DFT results

compound & system & functional & remark & log10 of the net rate per site in s⁻¹, ignoring competing reactions (150 °C) & log10 of the net rate per site in s⁻¹, ignoring competing reactions (250 °C) & log10 of the net rate per site in s⁻¹, ignoring competing reactions (350 °C) \\
\hline
amorphous SiO$_{2}$ with 4.1×10¹⁴ OH/cm² & reaction O-H* + Zr(NMe2)4 → O-Zr(NMe2)3* + HNMe2 (Zr(NMe2)4 = tetrakis(dimethylamido)zirconium) at a full inhibitor layer of bis(dimethylamino)dimethylsilane (bound by SiMe2(NMe2)2 + H* → SiC4H12N* + C2H7N; 2.1 per nm²), in-plane cell area 1.45 nm², pressure of the gas 10 Pa & transition-state theory on r²SCAN+rVV10 & not checked against measurements; one patch of a glass that a learned potential made; the slab has a lower form; with estimated vibrations & -3.1 & -3.5 & -3.7 \\